Relaxed structures from a DFT study of the reaction GaCH3(g) → GaCH3* (adsorption of a growth species) on clean InN(000-1)-2×2 with In adatoms

They can include metastable forms and reference structures, such as a clean host or a free molecule. Learned potentials proposed many of the starting structures, and made any amorphous part.

A slab (CGaH21In51N51), relaxed in r2SCAN+rVV10 with the first 45 atoms held:
125
Lattice="12.2549 0 0 -6.1275 10.6131 0 0 0 27.5" pbc="T T F"
H 3.659 0.852 6
H 9.687 2.743 6
H -1.092 3.481 6
H -2.468 4.389 6
H 3.56 6.281 6
H 5.036 7.019 6
H 3.659 7.927 6
H -2.567 9.818 6
H -1.092 10.556 6
N 4.085 0 6.337
N -2.042 3.538 6.337
N 4.085 7.075 6.337
H 10.213 0 6.707
H 1.021 1.769 6.707
H 7.149 1.769 6.707
H 4.085 3.538 6.707
H 1.021 5.307 6.707
H 7.149 5.307 6.707
H -2.043 7.075 6.707
H -5.106 8.844 6.707
H 1.021 8.844 6.707
In 4.085 0 8.457
In 10.213 0 8.457
In 1.021 1.769 8.457
In 7.149 1.769 8.457
In -2.042 3.538 8.457
In 4.085 3.538 8.457
In 1.021 5.307 8.457
In 7.149 5.307 8.457
In -2.043 7.075 8.457
In 4.085 7.075 8.457
In -5.106 8.844 8.457
In 1.021 8.844 8.457
N 2.042 0 9.145
N 8.17 0 9.145
N -1.021 1.769 9.145
N 5.106 1.769 9.145
N 2.042 3.538 9.145
N 8.17 3.538 9.145
N -1.021 5.307 9.145
N 5.106 5.307 9.145
N -4.085 7.075 9.145
N 2.042 7.075 9.145
N -1.021 8.844 9.145
N 5.106 8.844 9.145
In 8.184 0 11.287
In -1.015 1.768 11.317
In 5.094 1.763 11.289
In 2.044 3.548 11.297
In 8.185 3.535 11.303
In -1.007 5.309 11.299
In 5.082 5.311 11.309
In -4.082 7.086 11.289
In 2.04 7.061 11.322
In -1.036 8.832 11.31
In 5.107 8.849 11.296
In -4.093 10.606 11.318
N 7.141 5.308 11.935
N 1.031 1.778 12.001
N 7.138 1.767 11.974
N -2.026 3.549 12.001
N 4.088 3.524 12.023
N -2.048 7.053 12.037
N 4.088 7.097 12.009
N 1.017 8.848 11.957
N 7.136 8.836 12.041
N -2.044 10.612 11.993
N 4.095 10.609 12.034
N 1.013 5.297 12.065
In 7.119 1.752 14.114
In -1.977 3.586 14.149
In 7.114 5.319 14.062
In 1.018 8.856 14.098
In -2.047 10.596 14.14
In 1.072 1.821 14.156
In 4.087 3.506 14.186
In -2.054 7.005 14.205
In 4.089 7.157 14.164
In 7.102 8.827 14.211
In 4.116 10.61 14.203
In 1.017 5.286 14.253
N 8.18 3.543 14.672
N 5.082 5.333 14.739
N 8.167 0.023 14.82
N -0.994 1.794 14.797
N 2.038 7.1 14.771
N -1.034 8.812 14.758
N -4.094 10.605 14.779
N 8.133 7.031 14.88
N 5.115 1.717 14.96
N 2.094 3.55 14.972
N -1.018 5.303 15.099
N 5.103 8.875 15.089
In 8.22 3.643 16.756
In 1.951 0.097 16.912
In -0.824 1.848 16.93
In 4.988 5.43 16.858
In 2.001 7.191 16.915
In -0.924 8.765 16.89
In 8.021 6.892 17.024
In 1.954 10.547 16.962
In 5.046 1.607 17.143
In 2.156 3.543 17.213
In -0.937 5.327 17.394
In 5.064 8.882 17.378
N 1.098 1.807 17.717
N 6.98 5.12 17.676
N 0.992 8.869 17.682
N -2.139 10.411 17.702
N 10.124 0.224 17.756
N 4.381 3.55 17.832
N 10.152 3.463 17.755
N 1.2 5.387 17.845
N 3.981 7.056 17.806
N -2.176 7.154 17.789
N -4.986 8.821 17.789
N 7.22 2.008 17.919
Ga 6.131 3.724 18.828
In 9.228 1.846 18.918
In -3.073 8.839 18.912
In 2.789 5.926 19.539
C 6.307 3.68 20.77
H 7.357 3.774 21.057
H 5.911 2.743 21.164
H 5.755 4.509 21.215

A slab (CGaH21In51N51), relaxed in r2SCAN+rVV10 with the first 45 atoms held:
125
Lattice="12.2549 0 0 -6.1275 10.6131 0 0 0 27.5" pbc="T T F"
H 3.659 0.852 6
H 9.687 2.743 6
H -1.092 3.481 6
H -2.468 4.389 6
H 3.56 6.281 6
H 5.036 7.019 6
H 3.659 7.927 6
H -2.567 9.818 6
H -1.092 10.556 6
N 4.085 0 6.337
N -2.042 3.538 6.337
N 4.085 7.075 6.337
H 10.213 0 6.707
H 1.021 1.769 6.707
H 7.149 1.769 6.707
H 4.085 3.538 6.707
H 1.021 5.307 6.707
H 7.149 5.307 6.707
H -2.043 7.075 6.707
H -5.106 8.844 6.707
H 1.021 8.844 6.707
In 4.085 0 8.457
In 10.213 0 8.457
In 1.021 1.769 8.457
In 7.149 1.769 8.457
In -2.042 3.538 8.457
In 4.085 3.538 8.457
In 1.021 5.307 8.457
In 7.149 5.307 8.457
In -2.043 7.075 8.457
In 4.085 7.075 8.457
In -5.106 8.844 8.457
In 1.021 8.844 8.457
N 2.042 0 9.145
N 8.17 0 9.145
N -1.021 1.769 9.145
N 5.106 1.769 9.145
N 2.042 3.538 9.145
N 8.17 3.538 9.145
N -1.021 5.307 9.145
N 5.106 5.307 9.145
N -4.085 7.075 9.145
N 2.042 7.075 9.145
N -1.021 8.844 9.145
N 5.106 8.844 9.145
In 8.159 0.005 11.303
In 5.108 1.756 11.296
In 11.219 1.786 11.31
In 8.178 3.525 11.302
In 2.037 3.55 11.307
In -1.007 5.296 11.298
In 5.082 5.307 11.309
In -4.073 7.077 11.289
In 2.048 7.063 11.311
In 5.095 8.842 11.289
In -1.015 8.85 11.316
In -4.066 10.612 11.3
N 7.142 5.301 11.935
N 4.094 0.003 12.044
N 10.213 0 11.984
N 1.018 1.76 11.956
N 7.137 1.778 12.041
N 4.09 3.514 11.999
N -2.049 3.559 12.045
N -2.024 7.063 11.992
N 4.088 7.088 12.032
N 1.032 8.832 12.001
N 7.139 8.848 11.974
N 1.013 5.316 12.064
In 10.209 0.017 14.131
In 1.018 1.756 14.098
In 7.114 5.293 14.062
In -1.977 7.027 14.14
In 7.12 8.861 14.114
In 4.116 0.003 14.212
In 7.102 1.785 14.211
In 4.089 3.457 14.156
In -2.054 3.607 14.213
In 4.088 7.107 14.194
In 1.072 8.791 14.156
In 1.017 5.327 14.253
N 5.083 5.278 14.739
N -4.074 7.069 14.669
N 8.163 0.008 14.777
N -1.034 1.799 14.758
N 2.039 3.512 14.768
N -0.994 8.817 14.797
N -4.088 10.59 14.823
N 8.132 3.582 14.882
N 2.093 7.062 14.974
N 5.115 8.897 14.96
N 5.103 1.741 15.09
N -1.018 5.311 15.099
In 8.222 6.97 16.753
In -0.924 1.845 16.889
In 2.003 3.421 16.912
In 4.989 5.18 16.857
In -0.823 8.762 16.93
In 1.953 10.515 16.91
In 1.953 0.066 16.964
In 8.021 3.72 17.026
In 5.047 9.005 17.142
In 2.156 7.069 17.214
In 5.065 1.729 17.379
In -0.936 5.285 17.394
N 10.116 0.2 17.703
N 0.992 1.745 17.682
N 6.981 5.493 17.674
N 1.099 8.805 17.717
N 7.27 1.791 17.789
N 10.079 3.457 17.788
N 3.981 3.556 17.807
N 1.201 5.224 17.844
N -2.103 7.149 17.756
N 4.382 7.062 17.83
N -2.131 10.387 17.755
N 7.22 8.602 17.918
Ga 6.132 6.889 18.827
In 9.182 1.772 18.911
In -3.027 8.765 18.918
In 2.79 4.686 19.537
C 6.303 6.927 20.769
H 7.355 6.868 21.059
H 5.779 6.077 21.208
H 5.874 7.847 21.168

A slab (CGaH21In51N51), relaxed in r2SCAN+rVV10 with the first 45 atoms held:
125
Lattice="12.2549 0 0 -6.1275 10.6131 0 0 0 27.5" pbc="T T F"
H 3.659 0.852 6
H 9.687 2.743 6
H -1.092 3.481 6
H -2.468 4.389 6
H 3.56 6.281 6
H 5.036 7.019 6
H 3.659 7.927 6
H -2.567 9.818 6
H -1.092 10.556 6
N 4.085 0 6.337
N -2.042 3.538 6.337
N 4.085 7.075 6.337
H 10.213 0 6.707
H 1.021 1.769 6.707
H 7.149 1.769 6.707
H 4.085 3.538 6.707
H 1.021 5.307 6.707
H 7.149 5.307 6.707
H -2.043 7.075 6.707
H -5.106 8.844 6.707
H 1.021 8.844 6.707
In 4.085 0 8.457
In 10.213 0 8.457
In 1.021 1.769 8.457
In 7.149 1.769 8.457
In -2.042 3.538 8.457
In 4.085 3.538 8.457
In 1.021 5.307 8.457
In 7.149 5.307 8.457
In -2.043 7.075 8.457
In 4.085 7.075 8.457
In -5.106 8.844 8.457
In 1.021 8.844 8.457
N 2.042 0 9.145
N 8.17 0 9.145
N -1.021 1.769 9.145
N 5.106 1.769 9.145
N 2.042 3.538 9.145
N 8.17 3.538 9.145
N -1.021 5.307 9.145
N 5.106 5.307 9.145
N -4.085 7.075 9.145
N 2.042 7.075 9.145
N -1.021 8.844 9.145
N 5.106 8.844 9.145
In 8.166 0.004 11.299
In 5.107 1.766 11.293
In 11.212 1.777 11.303
In 8.171 3.531 11.317
In 2.05 3.551 11.304
In -1.025 5.306 11.293
In 5.091 5.315 11.309
In -4.081 7.075 11.299
In 2.057 7.067 11.31
In -1.028 8.842 11.316
In 5.102 8.838 11.296
In -4.068 10.599 11.303
N 1.016 1.761 11.915
N 4.099 0.009 12.025
N 7.135 1.767 12.026
N 4.102 3.529 12.016
N -2.042 3.555 12.025
N 1.005 5.317 12.015
N 7.137 5.305 11.972
N -2.038 7.064 12.025
N 1.025 8.834 11.972
N 7.138 8.843 12.003
N 4.088 10.604 12.003
N 4.092 7.087 12.051
In 1.011 1.752 14.045
In 7.108 5.307 14.116
In 1.041 8.81 14.117
In 4.124 0.03 14.189
In 7.108 1.758 14.193
In 4.123 3.51 14.18
In -2.037 3.587 14.189
In 0.977 5.326 14.18
In -2.031 7.036 14.192
In 4.101 7.104 14.221
In 7.13 8.846 14.159
In 4.094 10.598 14.16
N 2.036 3.527 14.67
N 2.052 0.006 14.757
N -1.022 1.78 14.758
N 8.153 3.543 14.783
N 8.158 7.066 14.783
N -1.009 8.833 14.784
N 2.04 10.598 14.785
N 5.084 5.309 14.871
N 2.055 7.058 14.87
N 5.124 8.876 15.029
N 5.107 1.767 15.091
N -1.024 5.308 15.09
In 1.971 3.415 16.78
In 2.011 0.124 16.896
In -0.9 1.805 16.897
In 8.06 3.655 16.919
In 8.072 6.95 16.921
In -0.865 8.808 16.921
In 1.981 10.465 16.923
In 5.124 5.264 17.038
In 1.996 7.068 17.036
In 5.186 8.984 17.246
In 5.089 1.762 17.379
In -1.02 5.289 17.378
N 10.137 0.165 17.745
N 7.287 1.747 17.75
N 1.028 1.782 17.666
N 10.106 3.42 17.747
N 7.086 5.307 17.726
N 1.053 8.789 17.728
N -4.928 8.862 17.743
N -2.093 10.462 17.748
N 3.923 3.595 17.778
N 1.15 5.195 17.779
N 4.12 7.138 17.798
N -2.132 7.185 17.753
In 9.175 1.785 18.891
In -3.047 8.839 18.889
In 2.745 4.755 19.258
Ga 4.045 7.022 19.65
H 4.471 9.253 20.709
H 5.82 8.145 21.018
C 4.732 8.235 21.005
H 4.335 8.017 21.994

A slab (CGaH21In51N51), relaxed in r2SCAN+rVV10 with the first 45 atoms held:
125
Lattice="12.2549 0 0 -6.1275 10.6131 0 0 0 27.5" pbc="T T F"
H 3.659 0.852 6
H 9.687 2.743 6
H -1.092 3.481 6
H -2.468 4.389 6
H 3.56 6.281 6
H 5.036 7.019 6
H 3.659 7.927 6
H -2.567 9.818 6
H -1.092 10.556 6
N 4.085 0 6.337
N -2.042 3.538 6.337
N 4.085 7.075 6.337
H 10.213 0 6.707
H 1.021 1.769 6.707
H 7.149 1.769 6.707
H 4.085 3.538 6.707
H 1.021 5.307 6.707
H 7.149 5.307 6.707
H -2.043 7.075 6.707
H -5.106 8.844 6.707
H 1.021 8.844 6.707
In 4.085 0 8.457
In 10.213 0 8.457
In 1.021 1.769 8.457
In 7.149 1.769 8.457
In -2.042 3.538 8.457
In 4.085 3.538 8.457
In 1.021 5.307 8.457
In 7.149 5.307 8.457
In -2.043 7.075 8.457
In 4.085 7.075 8.457
In -5.106 8.844 8.457
In 1.021 8.844 8.457
N 2.042 0 9.145
N 8.17 0 9.145
N -1.021 1.769 9.145
N 5.106 1.769 9.145
N 2.042 3.538 9.145
N 8.17 3.538 9.145
N -1.021 5.307 9.145
N 5.106 5.307 9.145
N -4.085 7.075 9.145
N 2.042 7.075 9.145
N -1.021 8.844 9.145
N 5.106 8.844 9.145
In 8.17 0.012 11.295
In 5.107 1.765 11.296
In 11.215 1.771 11.319
In 8.175 3.523 11.31
In 2.046 3.555 11.29
In -1.026 5.305 11.293
In 5.101 5.314 11.313
In -4.079 7.075 11.302
In 2.052 7.074 11.317
In -1.026 8.842 11.313
In 5.101 8.838 11.293
In -4.077 10.593 11.303
N 1.026 1.766 11.915
N 4.091 0.006 12.011
N 7.134 1.769 12.041
N 4.093 3.531 12.002
N -2.043 3.556 12.025
N 1.005 5.315 12.016
N 7.152 5.296 11.971
N -2.034 7.066 12.025
N 4.093 7.084 12.035
N 7.132 8.837 12.016
N 1.025 8.851 11.973
N 4.085 10.594 12.017
In 1.04 1.768 14.045
In 7.167 5.273 14.115
In 1.04 8.879 14.118
In 4.092 0.015 14.167
In 7.115 1.768 14.212
In 4.092 3.522 14.159
In -2.036 3.585 14.188
In 0.975 5.326 14.181
In -2.014 7.045 14.193
In 4.113 7.105 14.202
In 7.102 8.825 14.181
In 4.089 10.566 14.181
N -1.01 1.767 14.673
N 2.031 3.544 14.754
N 5.12 5.3 14.786
N 2.044 7.091 14.784
N 8.172 7.059 14.783
N -1.008 8.848 14.786
N -4.098 10.606 14.756
N 8.177 0.02 14.871
N 8.176 3.517 14.867
N 5.071 1.769 15.027
N -1.02 5.31 15.09
N 5.107 8.843 15.091
In -0.88 1.767 16.783
In 1.947 0.085 16.895
In 1.949 3.45 16.894
In 5.264 5.283 16.923
In 8.121 6.923 16.921
In 1.994 7.227 16.921
In -0.864 8.864 16.923
In 8.199 3.575 17.031
In 2.068 10.577 17.039
In 4.944 1.768 17.242
In -1.007 5.296 17.379
In 5.12 8.854 17.38
N 1.008 1.768 17.665
N 3.979 3.683 17.741
N 1.176 5.338 17.748
N 7.181 5.251 17.728
N 1.052 8.898 17.727
N -2.149 10.467 17.741
N 10.242 0.168 17.782
N 7.074 1.77 17.797
N 10.243 3.369 17.776
N 4.034 6.943 17.752
N -2.095 7.206 17.752
N -4.952 8.811 17.751
In 3.058 5.322 18.89
In -3.069 8.826 18.893
In 9.822 1.77 19.258
Ga 7.208 1.817 19.648
H 4.912 1.5 20.636
C 5.832 1.947 21.015
H 5.658 3.007 21.209
H 6.133 1.459 21.94
